Computed values

## Y2MnCoSi2C (Cm), (20-1) surface, ending in Si over Co and, on the other side, ending in Si over Mn
r²SCAN results
average surface energy: 1.82 J/m²
mean direction-averaged surface stress (tensile positive): 0.4 N/m

## B₂Rh₅Sc₃(1 1 0) surface (P4/mbm, tetragonal), top layer 2 Sc, then ScRh₂ and, on the other side, top layer ScRh₂, then B
r²SCAN results
average surface energy: 2.27 J/m²
mean direction-averaged surface stress (tensile positive): 2.7 N/m

## TaIr2Ge2 (Pnnm), (010) surface, ending in Ge over Ir and, on the other side, ending in Ta over IrGe
r²SCAN results
average surface energy: 2.22 J/m²
mean direction-averaged surface stress (tensile positive): 1.2 N/m

## BaRuZn2Ga (P4/mmm), (100) surface, ending in BaZn over RuZnGa and, on the other side, ending in RuZnGa over BaZn
r²SCAN results
average surface energy: 1.10 J/m²
mean direction-averaged surface stress (tensile positive): 1.0 N/m

## antiperovskite AlCSc₃(1 1 1) surface, top layer C, then Sc₃Al and, on the other side, top layer Sc₃Al, then C
r²SCAN results
average surface energy: 2.27 J/m²
mean direction-averaged surface stress (tensile positive): 0.0 N/m

## Ba₄P₄Ti(2 1 0) surface (P4̄3n, cubic), top layer P (out of Ba₅P₂), then Ba, P, Ba₂P (out of Ba₅P), Ti, 4 Ba (out of Ba₅P) and P and, on the other side, top layer BaP (out of Ba₅P), then 3 Ba (out of Ba₅P), BaP (out of Ba₂P), BaP₅, Ti, Ba₅P (out of Ba₅P₂) and Ba₂P₅
r²SCAN+rVV10 results
average surface energy: 0.81 J/m²
energy of occupied surface states above the valence band maximum: 0.45 eV
depth of empty surface states below the conduction band minimum: 0.48 eV
mean direction-averaged surface stress (tensile positive): 0.4 N/m

## AlCuO₆Te(1 0 1) surface (P4₂nm, tetragonal), top layer O, then Al and, on the other side, top layer O, then Cu, O, O and Te
r²SCAN results
average surface energy: 1.33 J/m²
depth of empty surface states below the conduction band minimum: 0.46 eV
mean direction-averaged surface stress (tensile positive): -0.8 N/m

## BiCoLa₄Sn(1 1 0) surface (Cmcm, orthorhombic), top layer a half-occupied layer of Co, then Sn and, on the other side, top layer a half-occupied layer of Co, then Bi
r²SCAN results
average surface energy: 0.78 J/m²
mean direction-averaged surface stress (tensile positive): 0.5 N/m

## Au₄Cd₂Ce(1 1 0) surface (I4/mmm, tetragonal), top layer CeAu₂, then Au and, on the other side, top layer Au, then 2 Cd
r²SCAN results
average surface energy: 0.89 J/m²
mean direction-averaged surface stress (tensile positive): 1.6 N/m

## ClO₁₂P₃Pb₅(101̄0) surface (P6₃/m, hexagonal), top layer Pb, then 2 O and, on the other side, top layer Pb, then O
r²SCAN results
average surface energy: 0.45 J/m²
mean direction-averaged surface stress (tensile positive): 0.2 N/m

## Mo₃W(112̄0) surface (R3̄m, rhombohedral), top layer 2 Mo, then WMo and, on the other side, top layer WMo, then 2 Mo
r²SCAN results
average surface energy: 3.15 J/m²
mean direction-averaged surface stress (tensile positive): 3.3 N/m

## AgAlS₄Zn₂(1 1 0) surface (I4̄2m, tetragonal), top layer AgAlS₂, then S and, on the other side, top layer S, then 2 Zn
r²SCAN results
average surface energy: 0.55 J/m²
mean direction-averaged surface stress (tensile positive): 0.4 N/m

## BaO₃Ti(0 0 1) surface (C222₁, orthorhombic), top layer BaO₂ (out of BaO₃), then Ti and, on the other side, top layer O (out of BaO₃), then Ti
r²SCAN results
average surface energy: 1.28 J/m²
mean direction-averaged surface stress (tensile positive): -0.9 N/m

## ZrCo3B2 (P6/mmm), (0001) surface, ending in ZrB2 over 3 Co and, on the other side, ending in 3 Co over ZrB2
r²SCAN results
average surface energy: 3.11 J/m²
mean direction-averaged surface stress (tensile positive): 2.4 N/m

## BiSr₂(1 0 1) surface (I4/mmm, tetragonal), top layer Sr, then Sr and Bi and, on the other side, top layer Sr, then Bi
r²SCAN+rVV10 results
average surface energy: 0.60 J/m²
mean direction-averaged surface stress (tensile positive): 0.4 N/m

## Al₇CuLa₂(0 0 1) surface (P4mm, tetragonal), top layer La, then Al, 2 Al and Cu and, on the other side, top layer Al, then 2 Al
r²SCAN results
average surface energy: 1.30 J/m²
mean direction-averaged surface stress (tensile positive): 0.7 N/m

## GaO₆Tb₃(1 1 1) surface (Cmc2₁, orthorhombic), top layer a half-occupied layer of GaO, then Tb and, on the other side, top layer a half-occupied layer of GaO, then O
r²SCAN results
average surface energy: 1.73 J/m²
mean direction-averaged surface stress (tensile positive): 0.2 N/m

## EuGe2-type CaSi₂(0001) surface (P3̄m1, trigonal), top layer Si, then Si and, on the other side, top layer Ca, then Si
r²SCAN results
average surface energy: 1.23 J/m²
mean direction-averaged surface stress (tensile positive): -0.2 N/m

## DyInMg(0001) surface (P6̄2m, hexagonal), top layer Mg₃In₂, then Dy₃In and, on the other side, top layer Dy₃In, then Mg₃In₂
r²SCAN results
average surface energy: 1.31 J/m²
mean direction-averaged surface stress (tensile positive): 0.5 N/m

## Ir₂Mn(0 0 1) surface (Cm, monoclinic), top layer Ir, then Ir and Ir and, on the other side, top layer Mn, then Ir
r²SCAN results
average surface energy: 2.53 J/m²
mean direction-averaged surface stress (tensile positive): 3.8 N/m

## B₂Ru₃Yb(101̄0) surface (P6/mmm, hexagonal), top layer B, then 2 Ru and, on the other side, top layer YbRu, then B
r²SCAN results
average surface energy: 2.25 J/m²
mean direction-averaged surface stress (tensile positive): 0.2 N/m

## tetragonal Ge₃Ru₂(0 0 1) surface, top layer 2 Ge, then Ru and, on the other side, top layer Ru, then 2 Ge
r²SCAN results
average surface energy: 2.08 J/m²
mean direction-averaged surface stress (tensile positive): -0.4 N/m

## GeSe₈V₄(1 0 1) surface (I4̄m2, tetragonal), top layer V, then 2 Se and, on the other side, top layer Ge, then 4 Se
r²SCAN results
average surface energy: 0.60 J/m²
mean direction-averaged surface stress (tensile positive): 0.6 N/m

## La4B2CI5 (C2/m), (001) surface, ending in I over La and, on the other side, ending in I over I
r²SCAN+rVV10 results
average surface energy: 0.37 J/m²
mean direction-averaged surface stress (tensile positive): -0.1 N/m

## Y3InO (Pm-3m), (110) surface, ending in 2 Y over YInO and, on the other side, ending in YInO over 2 Y
r²SCAN results
average surface energy: 1.26 J/m²
mean direction-averaged surface stress (tensile positive): 1.4 N/m

## zeta-CoZn₁₃(0 0 1) surface, top layer Zn, then Zn and 2 Zn and, on the other side, top layer Zn, then 2 Zn
r²SCAN results
average surface energy: 1.18 J/m²
mean direction-averaged surface stress (tensile positive): 1.6 N/m

## AlCuSTe(1 0 1) surface (I2₁2₁2₁, orthorhombic), top layer Te, then Al and, on the other side, top layer Cu, then S
r²SCAN results
average surface energy: 0.42 J/m²
mean direction-averaged surface stress (tensile positive): -0.2 N/m

## AuCa₄Pt₃(1 0 0) surface (P4/mmm, tetragonal), top layer Ca₂PtAu, then Ca₂Pt₂ and, on the other side, top layer Ca₂Pt₂, then Ca₂PtAu
r²SCAN results
average surface energy: 0.81 J/m²
mean direction-averaged surface stress (tensile positive): 1.1 N/m

## SSc₂Se(101̄1) surface (R3m, rhombohedral), top layer Sc, then S and, on the other side, top layer Sc, then Se
r²SCAN results
average surface energy: 1.29 J/m²
mean direction-averaged surface stress (tensile positive): -0.1 N/m

## Fe₃Ni₂Pd(0 0 1) surface (Cmmm, orthorhombic), top layer Ni₂Pd, then 3 Fe and, on the other side, top layer 3 Fe, then Ni₂Pd
r²SCAN results
average surface energy: 2.35 J/m²
mean direction-averaged surface stress (tensile positive): 2.0 N/m

## CuInY(112̄1) surface (P6̄2m, hexagonal), top layer 2 Cu, then 2 Y and, on the other side, top layer CuIn, then Y
r²SCAN results
average surface energy: 1.19 J/m²
mean direction-averaged surface stress (tensile positive): 1.1 N/m

## MnF4 (I41/a), (110) surface, ending in half a plane of F over half a plane of F, F and F and, on the other side, ending in 2 F over half a plane of F, half a plane of F and 2 Mn
r²SCAN+U results
average surface energy: 0.38 J/m²
energy of occupied surface states above the valence band maximum: 0.92 eV
mean direction-averaged surface stress (tensile positive): 0.2 N/m